First-principles data

Pm3̄m SrTl(100)/Fm3̄m NbN(100) by r²SCAN+rVV10 -> work of separation 1.21 J/m², shortest distance across 2.61 Å, contact potential 0.784 eV
C2/m AlNbO4(20-1) on Fd-3m Si(110), fit 3 by r²SCAN+rVV10 -> work of separation 0.647 J/m², shortest distance across 1.74 Å, interface dipole -0.766 eV